First-principles data

## tetragonal ordered Si0.5Sn0.5 in #119
GGA-PBE results
E_form: 0.4 eV atom⁻¹

## Cs3Na2Br5 in I4/mmm
GGA-PBEsol results
E_form: -1.7 eV atom⁻¹

## CuZnS2 in P3m1
PET-MAD-S 1.6 (machine-learned potential) results
E_form: -0.6 eV atom⁻¹

## tetragonal LaPbAlNbO6 in #131
r2SCAN+rVV10 results
E_form: -2.9 eV atom⁻¹

## MgGeTi2O6 in R3
GGA-PBE results
E_form: -2.5 eV atom⁻¹

## hexagonal LiCo6P4 in #187
WC results
remark: doubtful: it includes the strain energy of another functional's geometry
E_form: -0.7 eV atom⁻¹

## orthorhombic SnSi2O6 in #21
LDA results
E_form: -2.5 eV atom⁻¹

## hexagonal Ag4SrCS in #187
SevenNet-l3i5 (machine-learned potential) results
E_form: 0.4 eV atom⁻¹

## TiV3O6 in R3m
GGA-PBE results
E_form: -2.1 eV atom⁻¹

## orthorhombic In2AlAs2Sb in #44
r2SCAN+rVV10 results
E_form: -0.3 eV atom⁻¹

## rhombohedral ordered In0.5Ga0.5S0.25Se0.75 in #160
PBE+D3(BJ) results
E_form: -0.5 eV atom⁻¹

## orthorhombic Ba2SrZrTi2O9 in #65
GGA-PBE results
E_form: -3.1 eV atom⁻¹